Formula	Symmetry	Case	observed	Functional	Remark	Result
PdAuSn₈	C222	-	-	DFT-r2SCAN	-	atomic volume 24.8 Å^3/atom
W₂MoSe₆	-	atomically thin sheet, in the W₂MoS₆ lattice	-	DFT-PBEsol	-	average distance from each atom to its closest neighbor 2.501 angstrom; vertical distance between the top and bottom atoms 3.452 angstrom; average Se-site bond length (3 nearest neighbors) 2.502 angstrom
InGaPAs	Pmm2	-	-	DFT-PBE	-	atomic volume 25.0 Å^3/atom
ZrNb₃Si₂Ge₂	Pmm2	-	-	PET-OMat-S (machine-learned potential)	doubtful: it relaxed to a cell whose proportions differ from the given one's by over 8%	formation energy -0.34 eV per atom
zinc-blende GaP	F-43m	-	hole mass = 0.67 m_e (sphalerite)	DFT-PBE	-	hole effective mass (harmonic mean over directions) 0.190 mₑ
Be₃Al	P-6m2	-	-	LDA+SOC	-	DOS near EF (about ±0.2 eV) 0.302 states/eV per atom; mean Fermi velocity ⟨vF⟩ 8.450 10⁵ m/s
La2Cl3Br3	P-6	-	-	DFT-PBEsol	-	elastic constant C33 66.12 GPa; elastic constant C44 25.10 GPa
Ti2Se2STe	P3m1	at 2 GPa	-	r2SCAN+rVV10	-	electronic density of states at the Fermi level N(EF) 0.471 states/eV per atom
CdMg3O4	Pm	-	-	DFT-PBEsol	-	hole effective mass (harmonic mean over directions) 1.193 mₑ
TiSiN₂O	Cc	(010) in-plane biaxial strain of +2.4%	-	B3LYP	-	theoretical band-gap energy 3.96 eV
WSSe	P-3m1	+2% [11-20] uniaxial strain	-	PBE+D3(BJ)	-	average strain perpendicular to the loading direction -0.339 %
SiO₂	P6₂22	(0001) in-plane biaxial strain of -3%	unstrained SiO2 (β-quartz, P6222): a = 5, c = 5.5 Å, density = 2.53 g/cm³	DFT-PBEsol	-	a-axis lattice constant 4.934 angstrom; unit cell dimension c 5.760 angstrom; theoretical density 2.465 g/cm³; average distance from each atom to its closest neighbor 1.610 angstrom; shortest O–neighbor distance in the first coordination shell 1.610 angstrom; maximum first-shell bond length around oxygen 1.610 angstrom
NbCrAl	Amm2	-	-	DFT-PBE	-	a-axis lattice constant 8.351 angstrom; unit cell dimension b 4.983 angstrom; unit cell dimension c 8.595 angstrom
Lu₃La₃Ga₂O₁₀	Fmm2	-	-	MACE-MPA-0 (machine-learned potential)	without LO-TO splitting	top zone-centre optical mode 615 cm-1
La₃YO₆	Pm	-	-	LAK	-	theoretical min. direct gap 4.493 eV
ZnHgI₄	P-4m2	(001) in-plane biaxial strain of +2.4%	-	PBE+D3(BJ)	-	theoretical band-gap energy 1.47 eV
HfN	P6₃/mmc	[0001] axis strained by +3.6%, remaining dimensions unchanged	-	DFT-PBE	-	DOS near EF (about ±0.2 eV) 0.298 states/eV per atom; strain-induced change in total energy 24.65 meV/atom; uniaxial stress (+ tensile, − compressive) 17.92 GPa
TaWMoN₃	P3m1	-	-	DFT-r2SCAN	doubtful: it includes the strain energy of another functional's geometry	formation energy -0.64 eV per atom
rock-salt NaF	Fm-3m	-1% biaxial strain in the (111) plane	unstrained NaF (Fm-3m): band gap = 11.5 eV (approximate value)	GW (G0W0 from PBE)	-	theoretical min. direct gap 10.49 eV
ZrNb₃Si₄	Pm	at a pressure of 2 GPa	-	DFT-r2SCAN	-	DOS near EF (about ±0.2 eV) 0.478 states/eV per atom
Cu₂Co₃Ni₃	P4mm	-	-	DFT-PBEsol	-	DOS near EF (about ±0.2 eV) 1.277 states/eV per atom; spin polarization P close to the Fermi level -70.77 %; maximum atom-resolved spin moment 1.824 μ_B
WNbO₄	Cmmm	at a pressure of 10 GPa	-	DFT-r2SCAN	-	a-axis lattice constant 6.992 angstrom; unit cell dimension b 6.936 angstrom; unit cell dimension c 2.739 angstrom; theoretical density 8.520 g/cm³; average distance from each atom to its closest neighbor 1.967 angstrom; average W-site bond length (6 nearest neighbors) 1.998 angstrom
InGa₂As₃	I-4m2	(001) in-plane biaxial strain of +1.2%	-	DFT-PBE	-	atomic volume 26.0 Å^3/atom
CaZrPd₄P₄	C2/m	(100) in-plane biaxial strain of -0.5%	-	LAK	-	DOS near EF (about ±0.2 eV) 0.301 states/eV per atom
Ta₂Nb₄S₁₅	Cm	-	-	SevenNet-l3i5 (machine-learned potential)	-	atomic volume 23.3 Å^3/atom
C	-	atomically thin sheet, biaxially strained in plane by +3.2%	-	GFN1-xTB (tight binding)	-	softest optical mode frequency at q = 0 (negative if unstable) 793.8 cm-1
BiFe₂AlO₆	R3	shear strain of +1.2% between the [1-100] and [0001] directions	-	DFT (LDA)	-	magnetization M 0.00 μB per atom
rock-salt InN	-	(001) in-plane biaxial strain of -1.5%	-	GFN1-xTB (tight binding)	-	softest optical mode frequency at q = 0 (negative if unstable) 233.2 cm-1
ZrWO₅	Amm2	-	-	DFT-r2SCAN	-	atomic volume 14.3 Å^3/atom
SnGe₅Se₂Te₄	Cm	+1% [001] uniaxial strain	-	DFT (LDA)	-	atomic volume 25.5 Å^3/atom
Au₂AgSb	P-6m2	-	-	DFT-PBEsol	doubtful	mean Fermi velocity ⟨vF⟩ 8.365 10⁵ m/s
TlBiW₂O₆	Pmm2	-	-	DFT (LDA)	-	DOS near EF (about ±0.2 eV) 0.325 states/eV per atom